Calculated properties

crystal; space group; case; theory; remark; result
trigonal Zr4CN3; P-3m1; -; DFT (LDA); -; DOS within ~0.2 eV of E_F 0.278 states/eV per atom
Zr5TiSn2; I4/mmm; +1.5% shear strain between [001] and [110]; DFT (r2SCAN); -; "DOS within ~0.2 eV of E_F 1.115 states/eV per atom; E(ε) − E(0) 1.221 meV atom⁻¹; tangential stress 1.196 GPa"
CdSnO2; I-42d; on the lattice of CdZnO2; DFT (r2SCAN); -; DOS within ~0.2 eV of E_F 0.238 states/eV per atom
VIr3; Pm-3m; on the lattice of TiIr3; DFT-PBEsol; -; "DOS within ~0.2 eV of E_F 0.582 states/eV per atom; mean Fermi speed 4.570 10⁵ m/s; orientationally averaged unscreened plasma frequency 5.398 eV; direction-averaged ρλ 10.65 10⁻¹⁶ Ω m²"
tetragonal indium monobismuthide (InBi); P4/nmm; +1.6% (001) biaxial strain; r2SCAN-L; doubtful; "DOS within ~0.2 eV of E_F 0.324 states/eV per atom; E(ε) − E(0) 4.286 meV atom⁻¹"
orthorhombic In4SbAs5; Imm2; same cell size and shape as In4GaAs5; DFT-PBEsol; -; DOS within ~0.2 eV of E_F 0.182 states/eV per atom
tetragonal WMoRu2; I4/mmm; -; LAK; -; "DOS within ~0.2 eV of E_F 1.009 states/eV per atom; mean Fermi speed 5.538 10⁵ m/s"
cubic TiRuCu4; F-43m; -; r2SCAN-L; -; DOS within ~0.2 eV of E_F 1.043 states/eV per atom
rhombohedral Hf2InN; R3m; -; DFT-PBEsol; -; "DOS within ~0.2 eV of E_F 0.362 states/eV per atom; mean Fermi speed 4.837 10⁵ m/s; Hill-averaged shear modulus G_H 97.70 GPa; E_Hill 242.2 GPa; orientationally averaged unscreened plasma frequency 3.896 eV; in-plane Drude plasma frequency 4.253 eV"
trigonal Ru2CuAl6; P-3m1; -; rVV10; -; DOS within ~0.2 eV of E_F 0.447 states/eV per atom
orthorhombic Sc3Pt2Al; Immm; -3% biaxial strain in (001), no Poisson relaxation; hybrid DFT (HSE06); -; "DOS within ~0.2 eV of E_F 0.437 states/eV per atom; E(ε) − E(0) 28.79 meV atom⁻¹; average in-plane stress (tensile positive) -8.808 GPa"
AlB2-type niobium diboride; P6/mmm; +1.2% shear deformation between [11-20] and [0001]; DFT-PBEsol; -; "DOS within ~0.2 eV of E_F 0.334 states/eV per atom; mean Fermi speed 8.325 10⁵ m/s; E(ε) − E(0) 1.003 meV atom⁻¹; tangential stress 2.907 GPa"
hexagonal TaInS2; P-6m2; uniaxial strain ∥ [0001]: +2.4%; LDA (VWN); -; "DOS within ~0.2 eV of E_F 0.386 states/eV per atom; mean Fermi speed 4.980 10⁵ m/s"
trigonal Ni2AgGa2; P-3m1; same cell size and shape as Pt2AgGa2; DFT (r2SCAN); -; DOS within ~0.2 eV of E_F 0.538 states/eV per atom
Sc2HfInC; P4/mmm; +1% uniaxial strain along [110]; hybrid DFT (HSE06); -; "DOS within ~0.2 eV of E_F 0.326 states/eV per atom; E(ε) − E(0) 1.256 meV atom⁻¹; σ (uniaxial, tension positive) 2.159 GPa"
monoclinic YLu3Sb2Se2; Cm; -; DFT (r2SCAN); -; DOS within ~0.2 eV of E_F 0.375 states/eV per atom
trigonal Pt2Fe7; P-31m; -; LAK; -; "DOS within ~0.2 eV of E_F 0.446 states/eV per atom; spin polarisation near the Fermi level -45.04 %; maximum local spin moment 3.055 μ_B"
tetragonal SrPd2SiP; I4mm; -; DFT-PBEsol; -; "DOS within ~0.2 eV of E_F 0.444 states/eV per atom; Hill-averaged shear modulus G_H 52.39 GPa; E_Hill 136.4 GPa; elastic modulus C11 184.1 GPa; elastic modulus C12 54.42 GPa; elastic modulus C13 93.71 GPa"
rhombohedral SrCa2Zn2Ga2; R-3m; -; AM05; -; DOS within ~0.2 eV of E_F 0.339 states/eV per atom
tetragonal Y4Au3Li; P4/mmm; +2.4% (001) biaxial strain; hybrid DFT (HSE06); -; "DOS within ~0.2 eV of E_F 0.505 states/eV per atom; E(ε) − E(0) 11.71 meV atom⁻¹; average in-plane stress (tensile positive) 2.929 GPa"
rhombohedral nickel monotelluride (NiTe); R-3m; uniaxial strain ∥ [1-100]: -1%; DFT (r2SCAN); -; "DOS within ~0.2 eV of E_F 0.653 states/eV per atom; mean Fermi speed 5.190 10⁵ m/s"
cubic Ti6ZnAl; Pm-3; -; DFT-PBEsol; -; "DOS within ~0.2 eV of E_F 0.915 states/eV per atom; Hill-averaged shear modulus G_H 68.52 GPa; E_Hill 172.8 GPa; elastic modulus C11 229.5 GPa; elastic modulus C12 65.79 GPa; elastic modulus C44 60.84 GPa"
orthorhombic nickel monogermanide; -; +0.8% (010) biaxial strain; hybrid DFT (HSE06); -; "DOS within ~0.2 eV of E_F 0.195 states/eV per atom; E(ε) − E(0) 0.936 meV atom⁻¹; average in-plane stress (tensile positive) 1.334 GPa"
In5N2P2As; R3m; +2.4% biaxial strain in the (0001) plane; DFT-PBEsol; -; "DOS within ~0.2 eV of E_F 0.086 states/eV per atom; E(ε) − E(0) 10.43 meV atom⁻¹; average in-plane stress (tensile positive) 3.078 GPa"
Ti2VSn; P4/mmm; -; r2SCAN+rVV10; -; "DOS within ~0.2 eV of E_F 0.741 states/eV per atom; mean Fermi speed 3.247 10⁵ m/s"
WH; P63/mmc; -4.5% biaxial strain in the (0001) plane, other dimensions held; hybrid DFT (HSE06); -; "DOS within ~0.2 eV of E_F 0.260 states/eV per atom; mean Fermi speed 5.343 10⁵ m/s; E(ε) − E(0) 94.81 meV atom⁻¹; average in-plane stress (tensile positive) -43.60 GPa"
rhombohedral Sc2TeS; R3m; -1% (11-20) biaxial strain; vdW-DF; doubtful: the average over energy may be far from the value at the Fermi level itself, and can even change the other way; DOS within ~0.2 eV of E_F 0.275 states/eV per atom
monoclinic NiAl2; P21/m; -; rVV10; -; DOS within ~0.2 eV of E_F 0.479 states/eV per atom
KF2; I4/mmm; -; DFT-PBEsol; -; "DOS within ~0.2 eV of E_F 1.557 states/eV per atom; mean Fermi speed 0.743 10⁵ m/s"
trigonal Ga2Al2PN3; P3m1; -; DFT (r2SCAN); -; DOS within ~0.2 eV of E_F 0.048 states/eV per atom
rhombohedral Zn2SeTe; R-3m; -; LAK; -; "DOS within ~0.2 eV of E_F 0.244 states/eV per atom; mean Fermi speed 6.017 10⁵ m/s"
tetragonal Ti2NbMg; P4/mmm; -; SOGGA11; -; "DOS within ~0.2 eV of E_F 1.348 states/eV per atom; mean Fermi speed 2.410 10⁵ m/s"